Computed values

[r2SCAN] GaAl3P4 (space group P-43m), Pd-on-Al substitution (Pd_Al), atomically ordered alloy: palladium Bader net charge at a total defect charge of +2 = 0.03 e, palladium Bader net charge at a total defect charge of -2 = -0.12 e
[r2SCAN] Si2CN4 (space group Aea2), Pd-on-C substitution (Pd_C) (remark: this charge state isn't settled): palladium Bader net charge at a total defect charge of -4 = -0.13 e